compound; symmetry; theory; remark; formation enthalpy [eV per atom]
orthorhombic ZrTi2Pd3Zn6; Imm2, No. 44; r2SCAN+D3(BJ); -; -0.5
rhombohedral RuW2N3; R32, No. 155; OFR2; -; -0.1
tetragonal HfAl2Si; I-4m2, No. 119; HSE06; doubtful: it includes the strain energy of another functional's geometry; -0.4
rhombohedral Ga3Al2N2P3; R3m, No. 160; r2SCAN-L; -; -0.4